Computed values

crystal & theory & remark & specific resistance [fΩ m²] & mean electron reflection probability [%] & Landauer conductance per area [×10¹⁵ S/m²] \\
\hline
the a fault with a vector of about [0.6 -0.7 0.5], which began as the Ir-rich antiphase boundary on (2 1 0) with displacement vector 1/2[1 -1 1] in CsCl-type IrAl & r2SCAN + Landauer transport & this method missed its lab check on pure metals' clean boundaries; it slid to another displacement vector as it relaxed & 5.17 & 61.8 & 0.1195 \\